Calculated properties

1. coherent epitaxial Re layer on clean TaC(100): r2SCAN+rVV10 (remark: this method missed its lab check on wetting) differential formation energy per atom of monolayer 1, unstrained bulk metal reference (wetting if negative) 1.98 eV, layer 2 addition energy per atom, relative to the equilibrium bulk metal -0.54 eV, layer 3 addition energy per atom, relative to the equilibrium bulk metal 0.33 eV, formation energy of the first monolayer per unit area, from the bulk metal and the bare substrate 3.20 J m⁻², −E_ads per atom for the first monolayer, relative to free atoms (positive = bound) 5.98 eV
2. pseudomorphic Hf on bare ZrN(100): DFT-PBEsol (remark: the same calculation in r2SCAN+rVV10 missed its lab check on wetting) differential formation energy per atom of monolayer 1, unstrained bulk metal reference (wetting if negative) 0.27 eV, layer 2 addition energy per atom, relative to the equilibrium bulk metal -0.20 eV, layer 3 addition energy per atom, relative to the equilibrium bulk metal 0.10 eV, formation energy of the first monolayer per unit area, from the bulk metal and the bare substrate 0.41 J m⁻², −E_ads per atom for the first monolayer, relative to free atoms (positive = bound) 6.79 eV
3. pseudomorphic V overlayer on Au(110): r2SCAN+rVV10 (remark: this method missed its lab check on wetting) differential formation energy per atom of monolayer 1, unstrained bulk metal reference (wetting if negative) 0.50 eV, layer 2 addition energy per atom, relative to the equilibrium bulk metal 0.70 eV, layer 3 addition energy per atom, relative to the equilibrium bulk metal -0.20 eV, formation energy of the first monolayer per unit area, from the bulk metal and the bare substrate 0.67 J m⁻², −E_ads per atom for the first monolayer, relative to free atoms (positive = bound) 4.41 eV, energy cost per atom of placing the first monolayer in the second layer, with the substrate's top layer above it -0.43 eV
4. pseudomorphic Rh on Nb(100): RPBE (remark: the same calculation in r2SCAN+rVV10 missed its lab check on wetting) differential formation energy per atom of monolayer 1, unstrained bulk metal reference (wetting if negative) -1.29 eV, layer 2 addition energy per atom, relative to the equilibrium bulk metal 0.60 eV, layer 3 addition energy per atom, relative to the equilibrium bulk metal 0.19 eV, formation energy of the first monolayer per unit area, from the bulk metal and the bare substrate -1.87 J m⁻², −E_ads per atom for the first monolayer, relative to free atoms (positive = bound) 6.28 eV, energy cost per atom of placing the first monolayer in the second layer, with the substrate's top layer above it 0.88 eV
5. pseudomorphic Cu on Ta(110): RPBE (remark: the same calculation in r2SCAN+rVV10 missed its lab check on wetting) differential formation energy per atom of monolayer 1, unstrained bulk metal reference (wetting if negative) -0.28 eV, layer 2 addition energy per atom, relative to the equilibrium bulk metal 0.12 eV, layer 3 addition energy per atom, relative to the equilibrium bulk metal 0.32 eV, formation energy of the first monolayer per unit area, from the bulk metal and the bare substrate -0.57 J m⁻², −E_ads per atom for the first monolayer, relative to free atoms (positive = bound) 3.32 eV, energy cost per atom of placing the first monolayer in the second layer, with the substrate's top layer above it 1.03 eV
6. pseudomorphic Rh overlayer on Re(0001): DFT-PBEsol (remark: the same calculation in r2SCAN+rVV10 missed its lab check on wetting) differential formation energy per atom of monolayer 1, unstrained bulk metal reference (wetting if negative) -0.62 eV, layer 2 addition energy per atom, relative to the equilibrium bulk metal 0.27 eV, layer 3 addition energy per atom, relative to the equilibrium bulk metal -0.01 eV, formation energy of the first monolayer per unit area, from the bulk metal and the bare substrate -1.51 J m⁻², −E_ads per atom for the first monolayer, relative to free atoms (positive = bound) 7.29 eV, energy cost per atom of placing the first monolayer in the second layer, with the substrate's top layer above it 0.56 eV
7. pseudomorphic Nb overlayer on Os(0001): RPBE (remark: the same calculation in r2SCAN+rVV10 missed its lab check on wetting) differential formation energy per atom of monolayer 1, unstrained bulk metal reference (wetting if negative) -0.04 eV, layer 2 addition energy per atom, relative to the equilibrium bulk metal 0.23 eV, layer 3 addition energy per atom, relative to the equilibrium bulk metal 0.33 eV, formation energy of the first monolayer per unit area, from the bulk metal and the bare substrate -0.10 J m⁻², −E_ads per atom for the first monolayer, relative to free atoms (positive = bound) 6.43 eV, energy cost per atom of placing the first monolayer in the second layer, with the substrate's top layer above it 0.12 eV
8. pseudomorphic V overlayer on Ti(0001): RPBE (remark: the same calculation in r2SCAN+rVV10 missed its lab check on wetting; the slab's magnetism may be an artefact; a layer relaxed to another structure in this method) differential formation energy per atom of monolayer 1, unstrained bulk metal reference (wetting if negative) 0.44 eV, layer 2 addition energy per atom, relative to the equilibrium bulk metal 0.06 eV, formation energy of the first monolayer per unit area, from the bulk metal and the bare substrate 0.93 J m⁻², −E_ads per atom for the first monolayer, relative to free atoms (positive = bound) 4.39 eV, energy cost per atom of placing the first monolayer in the second layer, with the substrate's top layer above it -0.07 eV
9. pseudomorphic Al on clean cubic TaN(100): RPBE (remark: the same calculation in r2SCAN+rVV10 missed its lab check on wetting; depends on the slab's thickness, as the crystal is unstable; a layer relaxed to another structure in this method; a soft, vacancy-free slab, unlike the real crystal; the slab's layers can slide, which moves energies by 0.2 eV) differential formation energy per atom of monolayer 1, unstrained bulk metal reference (wetting if negative) 0.24 eV, formation energy of the first monolayer per unit area, from the bulk metal and the bare substrate 0.40 J m⁻², −E_ads per atom for the first monolayer, relative to free atoms (positive = bound) 2.92 eV
10. pseudomorphic Os overlayer on Pt(100): DFT-PBEsol (remark: the same calculation in r2SCAN+rVV10 missed its lab check on wetting) differential formation energy per atom of monolayer 1, unstrained bulk metal reference (wetting if negative) 1.25 eV, layer 2 addition energy per atom, relative to the equilibrium bulk metal -0.26 eV, layer 3 addition energy per atom, relative to the equilibrium bulk metal 0.44 eV, formation energy of the first monolayer per unit area, from the bulk metal and the bare substrate 2.60 J m⁻², −E_ads per atom for the first monolayer, relative to free atoms (positive = bound) 8.21 eV, energy cost per atom of placing the first monolayer in the second layer, with the substrate's top layer above it -1.15 eV
11. coherent epitaxial Mo layer on clean ZrN(100): r2SCAN+rVV10 (remark: this method missed its lab check on wetting) differential formation energy per atom of monolayer 1, unstrained bulk metal reference (wetting if negative) 2.06 eV, layer 2 addition energy per atom, relative to the equilibrium bulk metal -0.88 eV, layer 3 addition energy per atom, relative to the equilibrium bulk metal 0.42 eV, formation energy of the first monolayer per unit area, from the bulk metal and the bare substrate 3.16 J m⁻², −E_ads per atom for the first monolayer, relative to free atoms (positive = bound) 3.92 eV
12. pseudomorphic Ir overlayer on Re(0001): r2SCAN+rVV10 (remark: this method missed its lab check on wetting) differential formation energy per atom of monolayer 1, unstrained bulk metal reference (wetting if negative) -0.60 eV, layer 2 addition energy per atom, relative to the equilibrium bulk metal 0.27 eV, layer 3 addition energy per atom, relative to the equilibrium bulk metal -0.02 eV, formation energy of the first monolayer per unit area, from the bulk metal and the bare substrate -1.47 J m⁻², −E_ads per atom for the first monolayer, relative to free atoms (positive = bound) 8.18 eV, energy cost per atom of placing the first monolayer in the second layer, with the substrate's top layer above it 0.39 eV